Simulation summary

crystal, symmetry, system, method, remark, result
α-quartz SiO2, P3221, "B on Si's site next to Ge on Si's site, net spin 1 μB at charge -2 and 0 μB at charge -3, in a metastable form at charge -2", HISS + one-dimensional multiphonon theory with HSE06 coupling, "it has rearranged away from the named sites; one charge is never the lowest (negative U); the pair isn't bound at some charges; an unsure charge correction; the repulsion is overstated; such values missed their lab check badly, and real capture can be far faster", σn(T = 300 K) for direct multiphonon capture of an electron at a defect of charge -2 1e-24 cm²
monoclinic HfO2, "P21/c, No. 14", "point defect Er_Hf, in the q = -1 charge state", DFT (PBEsol), -, separation between erbium and its 5th closest neighboring oxygen atom 2.27 Å; Er–O stretching force constant for the 5th nearest O atom 3.1 eV/Å²; separation between erbium and its 6th closest neighboring oxygen atom 2.29 Å; Er–O stretching force constant for the 6th nearest O atom 1.9 eV/Å²; separation between erbium and its 7th closest neighboring oxygen atom 2.30 Å; Er–O stretching force constant for the 7th nearest O atom 2.2 eV/Å²
gaseous Sn(nBu)Cl2, -, name: butyldichlorotin, binary-encounter-Bethe (BEB) theory on Hartree-Fock orbitals with an ωB97M-V threshold, this method missed its lab check, maximum total EI cross section 20.3 Å²
"one Re atom on free-standing monolayer 1T-PtSe2 with two Se vacancies, one in each face and as close as they can be", -, -, rev-vdW-DF2 on r2SCAN+rVV10 geometries, not checked against measurements; may not be converged; a trap on the path costs more to leave, barrier to cross the sheet from its landing position 0.67 eV